Calculated properties

We ran a collision-limit estimate on CCSD(T)//PBE0-D3(BJ) on the gas-phase reaction Ga(SMe)3 → Ga(SMe)2 + SMe (remark: not checked against measurements) and found that its log10(k∞,max/s⁻¹) at 200 °C is -16.9, its log10(k∞,max/s⁻¹) at 300 °C is -10.5 and its log10(k∞,max/s⁻¹) at 400 °C is -6.1.

When the gas-phase reaction SiH3(NMe2) → SiH3 + NMe2 is calculated with a collision-limit estimate on ωB97M-V//PBE0-D3(BJ) (remark: not checked against measurements), the log10(k∞,max/s⁻¹) at 200 °C is -22.9, the log10(k∞,max/s⁻¹) at 300 °C is -15.7 and the log10(k∞,max/s⁻¹) at 400 °C is -10.6.

We ran a collision-limit estimate on CCSD(T)//PBE0-D3(BJ) on the gas-phase reaction WO2F2 → WOF2 + O (remark: not checked against measurements) and found that its log10(k∞,max/s⁻¹) at 200 °C is -57.1, its log10(k∞,max/s⁻¹) at 300 °C is -44.1 and its log10(k∞,max/s⁻¹) at 400 °C is -34.9.

When the gas-phase reaction [InH2(OEt)]2 → 2 InH2(OEt) is calculated with a collision-limit estimate on CCSD(T)//PBE0-D3(BJ) (remark: not checked against measurements), the log10(k∞,max/s⁻¹) at 200 °C is -3.6, the log10(k∞,max/s⁻¹) at 300 °C is 0.6 and the log10(k∞,max/s⁻¹) at 400 °C is 3.5.

We ran a collision-limit estimate on CCSD(T)//PBE0-D3(BJ) on the gas-phase reaction CoI2 → CoI + I (remark: not checked against measurements; spin-orbit coupling is treated only roughly; a large T1 diagnostic) and found that its log10(k∞,max/s⁻¹) at 200 °C is -16.8, its log10(k∞,max/s⁻¹) at 300 °C is -11.0 and its log10(k∞,max/s⁻¹) at 400 °C is -7.0.

When the gas-phase reaction Zr(MeCp)(NH2)3 → Zr(MeCp)(NH2)2 + NH2 is calculated with a collision-limit estimate on CCSD(T)//PBE0-D3(BJ) (remark: not checked against measurements), the log10(k∞,max/s⁻¹) at 200 °C is -24.6, the log10(k∞,max/s⁻¹) at 300 °C is -17.1 and the log10(k∞,max/s⁻¹) at 400 °C is -11.9.

When the gas-phase reaction SiF4(NHMe2) → SiF4 + HNMe2 is calculated with a collision-limit estimate on CCSD(T)//PBE0-D3(BJ) (remark: not checked against measurements), the log10(k∞,max/s⁻¹) at 200 °C is 12.8.

When the gas-phase reaction Sn(C5Me5)2 → Sn(C5Me5) + C5Me5 is calculated with a collision-limit estimate on r2SCAN-D4//PBE0-D3(BJ) (remark: not checked against measurements), the log10(k∞,max/s⁻¹) at 200 °C is -3.0, the log10(k∞,max/s⁻¹) at 300 °C is 1.2 and the log10(k∞,max/s⁻¹) at 400 °C is 4.1.